Q: What does r2SCAN+rVV10 give for the reaction Si-CH3 + H2 → Si-H + CH4 of one molecule with one Si-CH3 bond in organosilicate glass (SiCOH) with one methyl group to each Si (modelled as Si22C22O33H66) (at one 1.86 Å bond picked for a low transition state, with the attacked Si bonded to 2 O and 2 C, and the leaving C to 3 H and 1 Si at angles of 110°, 111° and 112° to the bond) (remark: this method missed its lab check on reaction energies; the glass is a bond-switching model)?
A: The free energy of reaction (each gas at 1 bar, with the by-product removed to the gas, 25 °C) is 0.04 eV, the free energy of reaction (each gas at 1 bar, with the by-product removed to the gas, 400 °C) is -0.01 eV and the free energy of reaction (each gas at 1 bar, with the by-product removed to the gas, 900 °C) is -0.01 eV.

Task: estimate the r2SCAN+rVV10 result for tetragonal (P42/nmc) Hf0.5Zr0.5O2 with Ti on 6.25% of the cation sites (clamped to the polar phase's (111) plane at 0% biaxial strain, in its own lowest orientation, one quasi-random Hf15Zr15Ti2O64 cell).
Answer: mean Bader charge of Ti 2.34 e, mean Bader charge of Hf 2.73 e, mean Bader charge of Zr 2.70 e and mean Bader charge of O -1.35 e

Q: What does r2SCAN+rVV10 on rev-vdW-DF2 geometries give for an ordered monolayer of the carboxylic acid C7H6O2 (R-COOH → RCOO* + ½ H2, R = phenyl) on adsorbate-free Cu(111) surface (5.21 molecules per nm², 2 per cell) (remark: this kind of calculation missed its lab check; such changes were mostly too negative)?
A: The change in work function on coating is -1.76 eV.

Task: estimate the BEEF-vdW on rev-vdW-DF2 geometries result for an ordered monolayer of the phosphonic acid C12H27O3P (R-PO(OH)2 → RPO3H* + ½ H2, R = dodecyl) on adsorbate-free Co(0001) surface (4.76 molecules per nm², 1 per cell) (remark: this kind of calculation missed its lab check; such changes were mostly too negative).
Answer: change in work function on coating -1.41 eV

Task: estimate the r2SCAN + Boltzmann transport (3- and 4-phonon and isotope scattering) result for wurtzite BeO (P6₃mc) (averaged over directions) (remark: not checked against measurements).
Answer: lattice thermal conductivity at 200 K 707 W/(m K), lattice thermal conductivity at 300 K 354 W/(m K), lattice thermal conductivity at 400 K 232 W/(m K) and lattice thermal conductivity at 600 K 133 W/(m K)
Experiment gives it a thermal conductivity of 250 W/(m K) (substrate).

Q: What does a mean-field microkinetic model on RPBE//rev-vdW-DF2 (worse than guessing on published processes) give for thermal ALD of Al3Ti on Al-terminated Al3Ti(110) from Ti(CH3)2Cp2, then Al(CH3)3, then H2 (doses: 10 Pa for 2 s then 100 Pa for 10 s then 100 Pa for 10 s, with 5 s purges) (remark: this model missed its lab check; the model has no sink for the precursor's carbon, so any that stays limits growth; saturation is unsure, as dense layers rebuild the surface; no growth of Al3Ti; that may be false, as this functional puts deposition too far uphill)?
A: The net Al growth per cycle (100 °C) is 0.00 atoms/nm² and the net Ti growth per cycle (100 °C) is 0.00 atoms/nm².

Task: estimate the r2SCAN with spin–orbit coupling + Boltzmann transport result for Pt₂CdZn (P4/mmm) (remark: the same calculation in r2SCAN missed its lab check).
Answer: phonon-limited resistivity at 295 K (along a) 4.36 μΩ cm, phonon-limited resistivity at 295 K (along c) 3.16 μΩ cm and phonon-limited resistivity at 295 K (averaged over directions) 3.87 μΩ cm

Task: estimate the B2GP-PLYP-D3(BJ)//ωB97X-D3(BJ) result for IrF → Ir + F (gas phase) (remark: not checked against measurements; includes a large, rough spin-orbit shift).
Answer: bond dissociation energy at 0 K 3.99 eV

Q: What does harmonic transition-state theory on optB88-vdW//rev-vdW-DF2 give for the dissociation of SiCl₃N(C(CH₃)(NCH₃))(CH₃)* into SiCl₂N(C(CH₃)(NCH₃))(CH₃)* and Cl* on Ni/Si-terminated NiSi(111) (remark: the same calculation in rev-vdW-DF2 missed its lab check on barriers; a lower, chelated state may have been missed)?
A: The log10 of the forward rate constant in s⁻¹ (200 °C) is 4.8, the log10 of the forward rate constant in s⁻¹ (300 °C) is 6.4 and the log10 of the forward rate constant in s⁻¹ (400 °C) is 7.4.

Task: estimate the DFT (r2SCAN) result for P21/c Hf₀.₅Zr₀.₅O₂ with 6.25% of the cations replaced by Sc, charge-balanced by O vacancies at 1.56% site concentration (clamped to the polar phase's (001) plane at +1% biaxial strain, in its own lowest orientation, one quasi-random Hf15Zr15Sc2O63 cell) (remark: not checked against measurements).
Answer: shortest edge of the pseudocubic cell 5.101 Å, middle edge of the pseudocubic cell 5.260 Å and longest edge of the pseudocubic cell 5.309 Å

Q: What does r2SCAN+rVV10 give for Ta(NMe2)5 adsorbed on a free monolayer of MoS2 (coverage 0.72 per nm², intact)?
A: The deformation energy of the surface is 0.00 eV, the deformation energy of the adsorbate is 0.05 eV, the interaction energy of the deformed adsorbate and surface is -0.84 eV and the nonlocal dispersion term of the adsorption energy is -0.68 eV.

Task: estimate the ωB97M-V//ωB97X-D3(BJ) result for gaseous InS⁺ (triplet, cation of: indium monosulfide) (remark: the singlet is spin-contaminated, so the true gap is probably about twice this).
Answer: electronic energy of the singlet relative to the triplet 0.46 eV